Compound	Symmetry	Method	Average volume per atom [Å3/atom]
La4Mg3Ga	R-3m	HSEsol	29